Relaxed structures from a DFT study of a regular Al-O bond near the interface of Al2O3 on cation-terminated In0.5Ga0.5As(001)

They can include metastable forms and reference structures, such as a clean host or a free molecule. Learned potentials proposed many of the starting structures, and made any amorphous part.

A reaction's end (Al58As48ClGa28H3In28O98), relaxed in r2SCAN:
264
Lattice="11.849 0 0 0 11.7451 0 0.4268 0.5867 31.418" pbc="T T T"
In 6.548 5.643 0.032
In 0.472 0.115 0.076
Ga 9.115 3.147 0.11
O 7.899 10.596 0.134
Ga 2.692 3.303 0.253
In 11.443 6.617 0.277
In 6.152 0.067 0.459
Ga 2.927 9.183 0.871
Ga 8.993 9.277 0.862
As 4.409 4.74 1.512
As 7.674 1.813 1.657
As 10.285 4.716 1.665
As 1.702 1.667 1.834
As 1.571 7.469 1.826
As 7.557 7.47 1.758
As 10.572 10.774 1.894
As 4.449 10.635 2.014
In 0.073 3.219 3.131
In 5.95 3.267 3.081
Ga 9.044 0.364 3.229
Ga 3.128 6.08 3.188
Ga 8.912 6.073 3.252
In 6.022 8.964 3.295
In 0.109 9.109 3.326
Ga 3.03 0.349 3.404
As 1.72 4.633 4.633
As 7.665 10.537 4.625
As 4.491 1.796 4.719
As 10.336 1.832 4.715
As 7.551 4.622 4.692
As 4.361 7.582 4.732
As 10.326 7.565 4.679
As 1.715 10.541 4.795
In 6.063 0.237 6.136
In 0.126 6.119 6.123
Ga 8.986 9.067 6.134
In 11.916 0.301 6.168
Ga 3.068 3.213 6.159
Ga 8.948 3.216 6.186
In 6.005 6.125 6.174
Ga 3.054 9.071 6.233
As 1.701 1.748 7.622
As 7.618 1.715 7.644
As 4.417 4.657 7.643
As 10.354 4.67 7.609
As 1.682 7.587 7.646
As 7.612 7.619 7.611
As 4.449 10.545 7.635
As 10.337 10.531 7.611
Ga 8.985 0.24 9.096
Ga 3.062 0.269 9.082
In 6.012 3.182 9.113
In 11.938 3.197 9.101
Ga 3.062 6.124 9.094
Ga 8.994 6.144 9.059
In 6.013 9.059 9.117
In 11.915 9.06 9.099
As 7.627 4.691 10.531
As 1.679 10.543 10.527
As 4.417 1.714 10.578
As 10.352 1.705 10.561
As 1.687 4.684 10.552
As 4.431 7.556 10.572
As 10.352 7.554 10.569
As 7.629 10.514 10.566
In 6.051 0.256 12.035
Ga 3.047 3.222 12.002
Ga 8.993 3.224 11.981
Ga 3.015 9.035 11.963
Ga 8.959 8.996 12.012
In 11.949 0.241 12.05
In 6.059 6.122 12.079
In 11.976 6.128 12.082
As 4.429 10.442 13.377
As 10.325 10.448 13.439
As 1.666 1.799 13.469
As 7.626 1.81 13.456
As 10.386 4.614 13.512
As 4.401 4.67 13.498
As 1.687 7.642 13.54
As 7.649 7.573 13.587
Ga 3.08 11.975 14.708
Ga 8.977 11.983 14.794
In 5.941 3.17 14.982
Ga 9.068 6.058 15.019
Ga 3.127 6.212 14.988
In 5.912 8.997 14.997
In 11.822 8.995 15.036
In 11.912 3.167 15.094
As 1.675 10.641 16.189
As 7.436 10.755 16.229
As 4.477 1.448 16.307
As 10.39 1.424 16.417
As 7.757 4.409 16.438
As 1.743 4.723 16.422
As 4.614 7.385 16.59
As 10.394 7.456 16.657
Ga 2.976 8.981 17.399
Ga 8.759 9.159 17.448
Ga 3.032 2.925 17.529
Ga 8.928 2.666 17.91
In 0.478 0.416 17.971
In 7.167 6.204 18.142
O 1.514 8.037 18.126
In 6.085 0.363 18.216
In 0.53 6.2 18.276
O 7.335 8.239 18.312
O 1.594 2.131 18.509
O 4.279 3.389 18.871
H 9.818 3.4 18.928
O 7.746 1.546 18.956
O 2.825 10.056 19.067
O 8.741 10.211 19.086
O 3.178 6.084 19.478
O 4.383 0.744 19.613
Al 4.459 4.963 19.606
Al 1.363 9.004 19.57
O 5.736 10.287 19.642
Al 7.222 9.327 19.714
O 0.686 4.64 19.765
Cl 9.039 5.89 19.798
O 5.91 5.96 19.783
O 11.508 9.378 19.807
O 11.649 11.795 19.914
Al 1.152 2.968 19.989
Al 10.182 10.672 20.088
Al 4.056 10.817 20.12
Al 4.35 2.315 20.496
O 11.939 7.058 20.499
Al 7.967 1.587 20.749
O 11.567 2.481 20.861
H 8.591 3.962 20.928
O 2.326 8.411 20.949
O 6.25 2.489 21.046
O 2.551 2.887 21.045
Al 3.072 6.867 20.987
O 9.574 0.536 21.116
O 4.504 4.191 21.239
Al 0.497 5.573 21.23
O 7.188 8.275 21.186
Al 6.19 6.785 21.341
Al 11.047 8.393 21.323
O 8.857 3.137 21.382
O 9.61 9.57 21.381
Al 11.471 0.809 21.593
O 3.272 10.679 21.815
O 7.329 12.06 21.903
Al 10.535 3.319 21.998
O 2.143 5.696 22.031
O 4.535 6.967 21.977
O 4.31 1.346 22.178
Al 5.925 3.938 22.304
O 11.06 4.968 22.28
O 1.27 0.888 22.419
Al 2.987 4.074 22.373
O 6.814 5.489 22.401
O 9.964 7.461 22.509
Al 8.526 8.594 22.465
O 0.38 9.131 22.499
Al 2.202 9.31 22.476
Al 5.991 1.202 22.622
Al 8.992 11.563 22.788
Al 2.929 12.164 22.804
O 10.872 11.48 23.035
O 11.088 2.361 23.327
O 6.49 2.763 23.477
Al 10.329 6.091 23.522
O 1.651 3.726 23.601
O 4.387 4.63 23.556
O 2.908 8.116 23.635
O 8.55 10.018 23.637
Al 3.849 6.572 23.719
Al 1.082 2.029 23.822
O 7.636 7.718 23.814
Al 11.839 10.266 23.817
O 8.857 1.245 23.938
Al 7.321 6.02 24.05
O 1.825 10.346 24.092
O 8.985 5.198 24.22
O 6.199 0.476 24.365
O 2.833 1.298 24.371
O 11.823 6.378 24.463
Al 7.347 1.796 24.643
Al 1.235 5.099 24.708
O 5.285 6.782 24.725
Al 10.346 1.697 24.922
O 2.783 5.812 25.132
Al 2.438 8.994 25.1
Al 8.205 8.973 25.069
O 11.055 9.572 25.235
O 12.127 1.441 25.269
Al 5.043 4.739 25.274
O 6.827 4.834 25.269
O 6.371 9.545 25.376
O 9.514 7.565 25.533
Al 8.564 4.164 25.713
Al 11.447 7.788 25.713
O 10.27 3.38 25.796
Al 6.096 11.23 25.836
Al 3.725 1.49 25.896
Al 5.422 8.153 25.883
O 4.625 3.085 25.976
O 7.857 2.547 26.098
O 1.29 8.304 26.213
O 3.762 8.745 26.221
O 9.765 0.506 26.264
O 1.088 4.318 26.302
O 4.598 11.816 26.53
O 8.617 9.705 26.675
Al 10.314 10.516 26.7
Al 0.778 1.047 26.874
O 4.552 5.394 26.949
Al 2.665 5.074 27.044
Al 9.41 6.662 27.049
O 2.43 1.503 27.139
Al 11.464 3.674 27.093
O 11.172 6.579 27.056
O 6.584 7.479 27.079
O 12.121 11.176 27.08
O 6.977 12.054 27.183
O 8.758 5.053 27.26
Al 8.485 1.283 27.377
Al 2.639 8.104 27.612
Al 4.901 3.67 27.755
O 11.576 2.078 27.877
O 1.957 6.448 27.949
Al 7.647 8.85 28.021
O 3.148 3.808 28.241
Al 5.627 6.352 28.158
O 10.838 9.451 28.208
Al 12.147 6.214 28.448
O 4.187 7.578 28.443
O 6.068 9.731 28.425
Al 5.451 12.09 28.351
O 4.958 2.084 28.455
O 6.304 4.626 28.487
O 8.881 7.474 28.453
O 8.839 2.667 28.555
Al 12.224 10.415 28.639
Al 8.052 4.228 28.73
O 11.8 4.5 28.684
O 1.98 9.528 28.696
Al 3.124 1.949 28.778
O 9.262 12.049 28.812
O 3.746 11.901 29.148
Al 10.573 1.427 29.236
Al 5.223 8.591 29.444
Al 10.004 8.476 29.458
O 8.449 9.507 29.508
O 11.467 7.193 29.675
O 11.759 11.777 29.729
O 6.224 7.141 29.753
Al 3.044 10.48 29.773
Al 8.106 11.164 29.796
O 6.551 12.031 29.827
O 1.744 2.122 29.917
Al 0.671 3.535 30.027
O 8.357 4.763 30.439
O 10.917 2.689 30.573
O 4.209 9.402 30.598
H 4.148 3.216 30.702
O 1.529 4.65 31.065
O 10.464 8.812 31.175
O 2.149 10.782 31.251

A reaction's end (Al58As48ClGa28H3In28O98), relaxed in r2SCAN:
264
Lattice="11.849 0 0 0 11.7451 0 0.4268 0.5867 31.418" pbc="T T T"
In 6.536 5.639 0.026
In 0.482 0.116 0.071
Ga 9.103 3.14 0.105
O 7.884 10.593 0.144
Ga 2.674 3.321 0.251
In 11.441 6.604 0.277
In 6.142 0.062 0.47
Ga 2.923 9.17 0.863
Ga 8.985 9.275 0.862
As 4.395 4.75 1.519
As 7.66 1.816 1.661
As 10.266 4.715 1.666
As 1.694 1.675 1.833
As 1.559 7.47 1.832
As 7.542 7.471 1.755
As 10.562 10.783 1.887
As 4.432 10.631 2.016
In 0.057 3.221 3.128
In 5.933 3.272 3.08
Ga 9.032 0.368 3.226
Ga 3.114 6.086 3.195
Ga 8.894 6.076 3.25
In 6.008 8.964 3.294
In 0.093 9.117 3.32
Ga 3.015 0.351 3.402
As 1.698 4.639 4.635
As 7.647 10.544 4.624
As 4.472 1.803 4.72
As 10.318 1.839 4.718
As 7.53 4.63 4.694
As 4.343 7.592 4.739
As 10.307 7.575 4.676
As 1.695 10.549 4.796
In 6.043 0.244 6.133
In 0.103 6.129 6.119
Ga 8.967 9.076 6.131
In 11.896 0.309 6.168
Ga 3.046 3.221 6.158
Ga 8.927 3.225 6.185
In 5.984 6.132 6.176
Ga 3.033 9.081 6.233
As 7.595 1.726 7.644
As 1.677 1.759 7.625
As 4.39 4.669 7.645
As 10.327 4.687 7.61
As 1.656 7.598 7.647
As 7.589 7.632 7.612
As 10.312 10.543 7.613
As 4.425 10.56 7.637
Ga 3.038 0.283 9.084
Ga 8.96 0.253 9.095
In 5.986 3.192 9.11
In 11.912 3.215 9.096
Ga 3.034 6.137 9.096
Ga 8.966 6.159 9.062
In 5.988 9.072 9.113
In 11.891 9.073 9.099
As 7.589 4.71 10.533
As 1.649 10.562 10.531
As 4.393 1.728 10.583
As 10.322 1.729 10.558
As 1.657 4.697 10.557
As 4.399 7.577 10.571
As 10.323 7.573 10.573
As 7.598 10.531 10.566
In 6.026 0.271 12.04
In 11.919 0.269 12.045
Ga 3.018 3.233 12.003
Ga 8.957 3.244 11.976
Ga 8.926 9.015 12.013
Ga 2.987 9.058 11.964
In 6.016 6.139 12.08
In 11.946 6.147 12.083
As 4.402 10.463 13.389
As 10.28 10.491 13.431
As 1.64 1.814 13.479
As 7.601 1.826 13.463
As 10.345 4.634 13.507
As 4.351 4.693 13.507
As 1.661 7.664 13.538
As 7.606 7.593 13.584
Ga 3.039 11.979 14.723
Ga 8.953 12.015 14.823
In 5.912 3.195 14.961
Ga 9.019 6.077 15.008
Ga 3.078 6.231 15.011
In 5.867 9.001 15.01
In 11.797 9.048 14.997
In 11.876 3.195 15.083
As 1.653 10.639 16.215
As 7.383 10.781 16.229
As 4.436 1.486 16.334
As 10.404 1.44 16.433
As 7.729 4.406 16.456
As 1.603 4.821 16.452
As 4.591 7.377 16.605
As 10.345 7.534 16.599
Ga 2.867 2.979 17.412
Ga 2.929 8.936 17.408
Ga 8.712 9.204 17.466
Ga 8.94 2.657 17.936
In 0.485 0.422 18.015
H 5.213 3.246 18.171
In 7.23 6.245 18.15
O 1.494 7.968 18.161
O 7.272 8.287 18.319
In 6.074 12.083 18.26
In 0.255 6.256 18.354
O 1.599 2.164 18.54
O 4.442 3.53 18.684
O 7.805 1.46 18.922
H 9.75 3.433 18.986
O 2.8 10.032 19.064
O 8.742 10.205 19.123
O 3.344 6.017 19.541
O 4.306 0.775 19.623
Cl 9.287 6.07 19.563
Al 1.359 8.961 19.588
O 5.717 10.323 19.674
O 0.718 4.665 19.769
Al 4.623 4.941 19.788
Al 7.205 9.343 19.753
O 11.506 9.357 19.823
O 6.104 5.874 19.862
O 11.684 11.789 19.949
Al 1.152 2.993 20.036
Al 10.207 10.665 20.115
Al 4.006 10.829 20.123
O 11.948 7.046 20.543
Al 8.032 1.469 20.738
Al 4.389 2.199 20.73
O 11.504 2.524 20.834
O 6.29 2.216 20.917
O 2.345 8.367 20.944
O 2.633 2.938 21.029
Al 3.115 6.837 21.009
O 9.606 0.515 21.109
O 7.207 8.268 21.202
O 4.743 4.01 21.308
Al 0.503 5.542 21.268
Al 6.246 6.753 21.42
Al 11.042 8.381 21.351
O 9.624 9.587 21.423
O 8.595 3.098 21.504
Al 11.464 0.865 21.626
O 3.221 10.652 21.796
Al 10.331 3.315 21.944
Al 6.806 3.688 21.927
O 7.377 11.928 21.925
O 2.163 5.678 22.02
O 4.578 6.931 21.998
O 11 4.938 22.248
O 4.335 1.193 22.263
O 1.287 0.944 22.4
Al 3.091 4.099 22.42
O 6.946 5.438 22.393
O 9.953 7.445 22.505
Al 8.533 8.584 22.492
O 0.392 9.103 22.52
Al 2.206 9.271 22.459
Al 6.033 1.073 22.658
Al 9.023 11.502 22.803
Al 2.879 12.074 22.891
O 10.902 11.471 23.031
O 11.04 2.35 23.262
O 6.566 2.696 23.373
Al 10.314 6.059 23.499
O 1.643 3.754 23.594
O 2.92 8.119 23.634
O 4.205 4.744 23.676
O 8.584 9.983 23.678
Al 1.065 2.077 23.8
Al 3.838 6.562 23.798
O 7.633 7.7 23.82
Al 11.854 10.26 23.819
O 8.872 1.175 23.955
Al 7.303 6.002 24.068
O 1.861 10.38 24.062
O 8.985 5.197 24.251
O 6.22 0.459 24.404
O 2.812 1.299 24.396
O 11.796 6.377 24.444
Al 7.375 1.782 24.626
Al 1.22 5.116 24.721
O 5.319 6.809 24.728
Al 10.343 1.691 24.905
Al 2.449 9.005 25.094
Al 8.207 8.95 25.095
O 12.118 1.458 25.242
Al 5.071 4.647 25.235
O 2.674 5.94 25.239
O 11.065 9.574 25.232
O 6.832 4.787 25.263
O 6.386 9.547 25.394
O 9.506 7.579 25.551
Al 8.572 4.152 25.722
Al 11.444 7.786 25.701
O 10.27 3.369 25.79
Al 3.722 1.468 25.907
Al 5.431 8.158 25.892
Al 6.114 11.222 25.88
O 4.66 3.028 25.97
O 7.866 2.53 26.086
O 1.287 8.333 26.203
O 3.769 8.765 26.216
O 9.777 0.508 26.283
O 1.071 4.308 26.303
O 4.604 11.805 26.554
O 8.621 9.71 26.694
Al 10.317 10.516 26.699
Al 0.771 1.057 26.85
O 4.565 5.364 26.901
Al 2.655 5.111 27.018
O 2.424 1.496 27.145
Al 11.455 3.673 27.094
O 11.176 6.583 27.051
Al 9.412 6.663 27.056
O 6.605 7.472 27.079
O 12.13 11.181 27.064
O 6.979 12.058 27.223
O 8.759 5.053 27.264
Al 8.492 1.284 27.386
Al 2.635 8.106 27.595
Al 4.89 3.67 27.739
O 11.578 2.077 27.877
O 1.95 6.462 27.972
Al 7.657 8.844 28.035
Al 5.63 6.336 28.128
O 3.137 3.821 28.214
O 10.847 9.46 28.213
Al 12.141 6.217 28.449
O 4.195 7.564 28.406
O 6.078 9.712 28.435
Al 5.442 12.112 28.37
O 4.944 2.099 28.476
O 8.829 2.675 28.549
O 6.298 4.62 28.477
O 8.891 7.473 28.466
Al 0.39 10.42 28.622
Al 8.043 4.229 28.729
O 11.781 4.505 28.687
O 1.99 9.532 28.686
Al 3.11 1.967 28.776
O 9.261 12.059 28.837
Al 10.589 1.417 29.238
O 3.739 11.912 29.163
Al 5.217 8.569 29.433
Al 10.014 8.483 29.464
O 8.458 9.51 29.52
O 6.211 7.12 29.746
O 11.464 7.196 29.68
O 11.778 11.777 29.723
Al 3.047 10.479 29.769
Al 8.097 11.165 29.801
O 6.538 12.028 29.844
O 1.741 2.143 29.926
Al 0.656 3.547 30.029
O 8.344 4.76 30.442
O 10.911 2.687 30.575
O 4.2 9.382 30.588
H 4.136 3.255 30.696
O 1.505 4.666 31.073
O 10.465 8.808 31.188
O 2.149 10.776 31.25

A reaction's end (Al58As48ClGa28H3In28O98), relaxed in HSE06:
264
Lattice="11.849 0 0 0 11.7451 0 0.4268 0.5867 31.418" pbc="T T T"
In 6.521 5.648 0.037
In 0.5 0.102 0.09
Ga 9.094 3.141 0.087
O 7.882 10.581 0.129
Ga 2.686 3.297 0.249
In 11.422 6.614 0.275
In 6.152 0.049 0.465
Ga 2.932 9.168 0.854
Ga 8.976 9.264 0.852
As 4.412 4.724 1.52
As 7.665 1.803 1.654
As 10.277 4.704 1.656
As 1.7 1.666 1.84
As 1.558 7.465 1.819
As 7.544 7.458 1.765
As 10.569 10.759 1.882
As 4.451 10.618 2.016
In 0.064 3.214 3.129
In 5.952 3.255 3.084
Ga 9.043 0.356 3.221
Ga 3.12 6.074 3.183
Ga 8.911 6.062 3.251
In 6.018 8.954 3.303
In 0.105 9.103 3.323
Ga 3.032 0.339 3.404
As 1.708 4.627 4.63
As 7.66 10.531 4.624
As 4.493 1.788 4.719
As 10.337 1.822 4.713
As 7.544 4.615 4.693
As 4.357 7.571 4.733
As 10.328 7.559 4.677
As 1.706 10.535 4.793
In 6.061 0.23 6.136
In 0.122 6.113 6.121
Ga 8.983 9.06 6.133
In 11.912 0.295 6.166
Ga 3.062 3.207 6.156
Ga 8.945 3.208 6.186
In 6 6.116 6.172
Ga 3.049 9.063 6.231
As 1.692 1.742 7.621
As 7.61 1.709 7.644
As 4.415 4.652 7.641
As 10.354 4.665 7.608
As 1.672 7.581 7.646
As 7.602 7.612 7.609
As 4.449 10.539 7.633
As 10.337 10.527 7.61
Ga 8.981 0.234 9.097
Ga 3.058 0.263 9.08
In 6.008 3.177 9.111
In 11.933 3.192 9.099
Ga 3.058 6.12 9.095
Ga 8.989 6.138 9.058
In 6.009 9.054 9.114
In 11.912 9.056 9.097
As 7.617 4.685 10.531
As 1.67 10.539 10.528
As 4.416 1.71 10.575
As 10.352 1.702 10.561
As 1.677 4.678 10.552
As 4.43 7.555 10.572
As 10.35 7.553 10.566
As 7.618 10.51 10.565
In 11.946 0.238 12.049
In 6.044 0.252 12.032
Ga 3.041 3.215 12.001
Ga 8.987 3.218 11.981
Ga 3.01 9.032 11.965
Ga 8.953 8.993 12.012
In 6.054 6.118 12.076
In 11.971 6.128 12.076
As 4.424 10.446 13.38
As 10.323 10.448 13.438
As 1.659 1.792 13.473
As 7.614 1.803 13.456
As 10.382 4.616 13.505
As 4.399 4.666 13.495
As 1.676 7.639 13.54
As 7.638 7.57 13.585
Ga 3.072 11.97 14.724
Ga 8.968 11.978 14.796
In 5.935 3.168 14.977
Ga 9.062 6.058 15.017
Ga 3.122 6.207 14.985
In 5.908 9.002 14.99
In 11.817 8.999 15.033
In 11.907 3.174 15.081
As 1.658 10.639 16.207
As 7.428 10.748 16.238
As 4.482 1.451 16.315
As 10.384 1.442 16.405
As 7.743 4.413 16.433
As 1.736 4.715 16.422
As 4.613 7.389 16.578
As 10.398 7.453 16.651
Ga 2.969 8.97 17.405
Ga 3.03 2.922 17.544
Ga 8.756 9.144 17.452
Ga 8.909 2.665 17.91
In 0.454 0.439 17.961
In 7.152 6.2 18.144
O 1.512 8.022 18.138
In 6.085 0.358 18.221
In 0.528 6.192 18.273
O 7.331 8.229 18.316
O 1.588 2.131 18.516
O 4.275 3.382 18.887
H 9.81 3.391 18.93
O 7.735 1.538 18.962
O 2.841 10.032 19.073
O 8.75 10.188 19.088
O 3.187 6.074 19.489
O 4.39 0.736 19.618
Al 4.46 4.95 19.624
Al 1.371 8.991 19.58
O 5.747 10.29 19.646
Al 7.225 9.318 19.714
O 0.682 4.638 19.767
O 5.912 5.946 19.788
Cl 9.031 5.87 19.773
O 11.528 9.382 19.829
O 11.632 11.797 19.894
Al 1.156 2.97 19.998
Al 10.185 10.658 20.093
Al 4.063 10.81 20.122
Al 4.352 2.304 20.509
O 11.936 7.052 20.499
Al 7.967 1.582 20.754
O 11.574 2.475 20.871
H 8.62 3.947 20.898
Al 3.072 6.855 20.995
O 2.332 8.4 20.956
O 9.573 0.524 21.115
O 6.249 2.483 21.057
O 2.555 2.886 21.053
Al 0.493 5.57 21.231
O 7.188 8.265 21.186
O 4.507 4.18 21.254
Al 6.192 6.775 21.343
Al 11.056 8.388 21.33
O 8.867 3.131 21.373
O 9.614 9.552 21.376
Al 11.474 0.797 21.581
O 3.27 10.675 21.812
O 7.338 12.068 21.917
Al 10.54 3.312 22.006
O 2.138 5.688 22.032
O 4.537 6.957 21.978
O 4.314 1.33 22.185
Al 5.929 3.934 22.313
O 11.059 4.963 22.284
O 1.27 0.885 22.421
Al 2.987 4.074 22.38
O 6.813 5.486 22.408
O 9.967 7.454 22.509
Al 8.532 8.585 22.463
O 0.389 9.117 22.508
Al 2.209 9.305 22.475
Al 5.995 1.202 22.63
Al 9.003 11.561 22.788
Al 2.926 12.156 22.81
O 10.884 11.468 23.015
O 11.09 2.368 23.341
O 6.495 2.759 23.48
Al 10.33 6.09 23.528
O 1.655 3.724 23.606
O 4.388 4.636 23.562
O 2.917 8.113 23.63
O 8.56 10.012 23.627
Al 3.857 6.57 23.722
Al 1.078 2.029 23.819
O 7.641 7.72 23.818
Al 11.849 10.263 23.809
O 8.878 1.234 23.942
Al 7.321 6.023 24.055
O 1.835 10.342 24.082
O 8.984 5.207 24.232
O 6.216 0.477 24.375
O 2.832 1.293 24.375
O 11.823 6.376 24.466
Al 7.368 1.791 24.633
Al 1.238 5.102 24.706
O 5.289 6.79 24.727
Al 10.346 1.715 24.941
O 2.784 5.814 25.128
Al 2.444 8.989 25.09
Al 8.215 8.979 25.064
O 11.069 9.582 25.234
O 12.127 1.457 25.274
Al 5.042 4.747 25.277
O 6.825 4.838 25.269
O 6.382 9.558 25.385
O 9.525 7.577 25.529
Al 8.563 4.175 25.724
Al 11.451 7.794 25.709
O 10.274 3.396 25.813
Al 3.728 1.502 25.899
Al 5.43 8.164 25.882
Al 6.113 11.243 25.855
O 4.615 3.1 25.982
O 7.874 2.551 26.076
O 1.298 8.309 26.204
O 3.767 8.754 26.209
O 9.774 0.523 26.285
O 1.089 4.332 26.302
O 4.618 11.844 26.539
O 8.631 9.717 26.664
Al 10.325 10.528 26.694
Al 0.784 1.06 26.872
O 4.545 5.407 26.945
Al 2.663 5.085 27.038
Al 9.412 6.679 27.046
O 2.434 1.509 27.141
Al 11.472 3.684 27.099
O 11.173 6.593 27.057
O 6.588 7.49 27.08
O 12.128 11.191 27.077
O 6.99 12.072 27.202
O 8.743 5.081 27.261
Al 8.492 1.317 27.393
Al 2.647 8.113 27.599
Al 4.887 3.691 27.755
O 11.587 2.087 27.885
O 1.961 6.462 27.942
Al 7.66 8.868 28.012
O 3.139 3.822 28.239
Al 5.622 6.369 28.152
O 10.854 9.467 28.202
Al 12.154 6.226 28.443
O 8.888 7.495 28.448
O 4.193 7.594 28.429
O 6.089 9.733 28.428
Al 5.458 12.13 28.355
O 4.952 2.112 28.465
O 8.768 2.704 28.543
O 6.281 4.652 28.488
Al 0.398 10.417 28.623
Al 8.022 4.259 28.73
O 11.809 4.513 28.684
O 1.999 9.543 28.68
Al 3.124 1.965 28.778
O 9.274 12.096 28.843
O 3.756 11.918 29.145
Al 10.637 1.394 29.253
Al 10.014 8.492 29.446
Al 5.233 8.598 29.431
O 8.473 9.538 29.483
O 11.487 7.211 29.673
O 11.797 11.765 29.733
O 6.213 7.144 29.759
Al 3.063 10.492 29.759
Al 8.105 11.185 29.787
O 6.55 12.047 29.835
O 1.742 2.124 29.918
Al 0.67 3.536 30.026
O 8.329 4.778 30.447
O 10.911 2.69 30.559
O 4.216 9.406 30.583
H 4.148 3.211 30.697
O 1.524 4.639 31.071
O 10.443 8.791 31.174
O 2.17 10.784 31.239
